Calculated properties

[MACE-MPA-0 (machine-learned potential)] NbW2 (space group No. 69), +2.4% biaxial strain parallel to (001), zero out-of-plane strain: energy relative to the unstrained cell = 38.83 meV/atom, mean in-plane stress, positive in tension = 14.34 GPa
[PET-OMat-S (machine-learned potential)] HfTi2N2O (space group I4mm), -4.5% biaxial strain in the (001) plane, other dimensions held: energy relative to the unstrained cell = 98.53 meV/atom, mean in-plane stress, positive in tension = -37.94 GPa
[PET-OMAD-S (machine-learned potential)] Ta3WC2N2 (space group Cm), +2.4% biaxial strain in the (100) plane, other dimensions held: energy relative to the unstrained cell = 27.03 meV/atom, mean in-plane stress, positive in tension = 15.85 GPa
[PET-OMat-S (machine-learned potential)] Hf3Ni2Si3 (space group Cmcm), -3% biaxial strain in the (001) plane, other dimensions held: energy relative to the unstrained cell = 35.98 meV/atom, mean in-plane stress, positive in tension = -13.53 GPa